rSCAN run on Cd1 In2 S1 Se3 (space group No. 1) finished: directionally averaged hole effective mass (harmonic mean) = 0.370 m0
DFT-r2SCAN run on Cs1 O2 Rb1 (space group No. 44) finished: directionally averaged hole effective mass (harmonic mean) = 1.972 m0
r²SCAN+rVV10 run on Sb2SSeTe (space group R3m) finished: directionally averaged hole effective mass (harmonic mean) = 0.175 m0
DFT-PBEsol run on In2Al2P3Sb (space group Amm2) finished: directionally averaged hole effective mass (harmonic mean) = 0.182 m0, G_Hill = 33.04 GPa, Young's modulus (Voigt–Reuss–Hill average) = 85.03 GPa, Poisson's ratio (Voigt–Reuss–Hill average) = 0.287, empirically predicted hardness HV = 4.988 GPa, aggregate compressional wave velocity VP = 5.153 km s⁻¹
DFT (LDA) run on Ga1 In1 S2 (space group No. 186) finished: directionally averaged hole effective mass (harmonic mean) = 0.241 m0
DFT-r2SCAN run on Br7 Cl2 Cs3 Mg3 (space group No. 12) finished: directionally averaged hole effective mass (harmonic mean) = 1.338 m0, energy of mixing ΔE_mix (reference states: CsMgCl3 and CsMgBr3, both in space group R-3m) = 2.766 meV/atom
PBE+D3(BJ) run on Ga1 In4 P5 (space group No. 160) finished: directionally averaged hole effective mass (harmonic mean) = 0.104 m0
DFT (LDA) run on TiSiC2 (space group P63mc) finished: directionally averaged hole effective mass (harmonic mean) = 0.721 m0
DFT-r2SCAN run on Cd4 S2 Se1 Te1 (space group No. 6) finished: directionally averaged hole effective mass (harmonic mean) = 0.297 m0
DFT-PBEsol run on Cd1 Pb3 Te4 (space group No. 166) (remark: doubtful: the gap is so narrow that the bands may be inverted) finished: directionally averaged hole effective mass (harmonic mean) = 0.229 m0
PBEsol+U run on Nb2 O10 Ta1 V1 (space group No. 1) (remark: doubtful) finished: directionally averaged hole effective mass (harmonic mean) = 2.022 m0
rev-vdW-DF2 run on CdI2-type germanium diiodide (space group No. 164), free-standing 2D crystal, 1 layer (remark: doubtful) finished: directionally averaged hole effective mass (harmonic mean) = 0.856 m0
DFT-PBE run on Sc4AlInN6 (space group Cm) finished: directionally averaged hole effective mass (harmonic mean) = 0.455 m0, energy of mixing ΔE_mix (reference states: Sc2AlN3 and Sc2InN3, both in space group C2/m) = 5.638 meV/atom
DFT-PBE run on Pb4HfZrTi2O12 (space group I4mm) finished: directionally averaged hole effective mass (harmonic mean) = 0.519 m0
DFT-PBE run on Cu3 Nb1 S2 Se2 (space group No. 35) finished: directionally averaged hole effective mass (harmonic mean) = 0.688 m0, Γ-point frequency of the computational cell's topmost phonon branch = 410.0 1/cm, energy of mixing ΔE_mix (reference states: Cu3NbS4 and Cu3NbSe4, both in space group P-43m) = -3.071 meV/atom
DFT-PBEsol run on O6 S1 Se1 Sn4 (space group No. 160) (remark: doubtful) finished: directionally averaged hole effective mass (harmonic mean) = 1.506 m0
GLLB-SC run on orthorhombic GeS (space group Pnma), sheet, 2 layers (remark: doubtful) finished: directionally averaged hole effective mass (harmonic mean) = 1.627 m0
DFT-r2SCAN run on BaSrZr2O6 (space group R3m) (remark: doubtful) finished: directionally averaged hole effective mass (harmonic mean) = 1.301 m0
DFT-PBE run on indium monoselenide (space group No. 160), free-standing 2D crystal, 2 layers finished: directionally averaged hole effective mass (harmonic mean) = 2.210 m0
r²SCAN+D3(BJ) run on Sb4 Se1 Te5 (space group No. 10), free-standing 2D crystal, 3 layers finished: directionally averaged hole effective mass (harmonic mean) = 0.939 m0
PBE+D3(BJ) run on In3GaTe4 (space group Pm), sheet, 2 layers finished: directionally averaged hole effective mass (harmonic mean) = 1.260 m0
DFT-PBEsol run on KLiNb2O6 (space group C2) (remark: doubtful) finished: directionally averaged hole effective mass (harmonic mean) = 1.714 m0
PBE+U run on Cu4 O1 S1 (space group No. 215) finished: directionally averaged hole effective mass (harmonic mean) = 0.636 m0, stiffness matrix element C11 = 73.28 GPa, stiffness matrix element C12 = 68.87 GPa, stiffness matrix element C44 = -0.13 GPa
DFT-PBEsol run on Ag3 Bi1 In2 O6 (space group No. 12) (remark: doubtful) finished: directionally averaged hole effective mass (harmonic mean) = 1.385 m0